C_i near the a-Al2O3/a-InGa3Zn2O8 interface, 0.8 Å into the amorphous InGa3Zn2O8 from interface 2, bonded to 1 Ga + 2 O at charge +2, bonded to 1 Ga + 1 In + 1 O at charge 0
functional: r2SCAN meta-GGA
remark: one site in one model; shallow levels aren't counted; includes a wider rearrangement of the stack
charge state stable throughout the band gap of amorphous InGa3Zn2O8: 2 e